Simulation summary

Sn7Ge4Si [P3m1, no. 156] by PET-OMat-S (machine-learned potential) (remark: without LO-TO splitting) → highest zone-center phonon 305 cm-1
RhNiAgIr3 [Amm2, no. 38] by MACE-MPA-0 (machine-learned potential) (remark: without LO-TO splitting) → highest zone-center phonon 258 cm-1
Pb2MnNSb [P4/mmm, no. 123] by PET-OMat-S (machine-learned potential) (remark: not the ground state; without LO-TO splitting) → highest zone-center phonon 614 cm-1
Pt2Al3 [P-3m1], +1.2% uniaxial strain along [0001] by PET-OMat-S (machine-learned potential) (remark: without LO-TO splitting) → highest zone-center phonon 333 cm-1
W2Co3Al3 [P4mm] by MACE-MPA-0 (machine-learned potential) (remark: without LO-TO splitting) → highest zone-center phonon 338 cm-1
C4H10F4GeS2 [P2_1/c, no. 14], at p = 4.5 GPa by rVV10 (remark: without LO-TO splitting) → highest zone-center phonon 3131 cm-1
CsNa2BiSe4 [I-42m, no. 121] by PET-OMat-S (machine-learned potential) (remark: without LO-TO splitting) → highest zone-center phonon 197 cm-1
Sr2Ge3O8 [C2/m] by MACE-MPA-0 (machine-learned potential) (remark: without LO-TO splitting) → highest zone-center phonon 644 cm-1
Pb2SeS [P-4m2, no. 115] by DFT-PBEsol (remark: without LO-TO splitting) → highest zone-center phonon 197 cm-1
MoMnGaC [P-3m1, no. 164] by DFT-PBEsol (remark: without LO-TO splitting) → highest zone-center phonon 684 cm-1
C2H6Br5SeTa [Cmc2_1, no. 36], at p = 2 GPa by PET-OMat-S+D3(BJ) (machine-learned potential) (remark: without LO-TO splitting) → highest zone-center phonon 3124 cm-1
Ru6Al5Si [Cmmm, no. 65] by DFT-r2SCAN (remark: without LO-TO splitting) → highest zone-center phonon 361 cm-1